Simulation summary

With PBEsol ΔSCF on HSE06 geometries, we obtain for an Al atom (bonded to 4 O at 1.68 to 1.87 Å; 3.0 Å from the defect's centre; 1.9 Å into the amorphous Al2O3 from the interface) at an O vacancy with added S (charge +6; 0.9 Å into the amorphous InGaZnO4 from the interface) in a stack of amorphous Al<sub>2</sub>O<sub>3</sub> film on amorphous InGaZnO<sub>4</sub> (remark: atoms' shifts narrowly missed their lab check; one small model of the interface; includes a wider rearrangement of the stack; an unsure alignment; atoms move off their sites; the frozen core made Al's shifts 12% off in test molecules) a core-level shift (CLS) of Al 2p from its mean binding energy inside the pristine (defect-free) amorphous Al<sub>2</sub>O<sub>3</sub> of 1.26 eV, an Al 2p initial-state shift with respect to the average binding energy in the interior of the amorphous Al<sub>2</sub>O<sub>3</sub> without the defect of 1.28 eV and an Al 2p final-state shift, referenced to the mean peak position in the interior of the pristine amorphous Al<sub>2</sub>O<sub>3</sub> of -0.02 eV.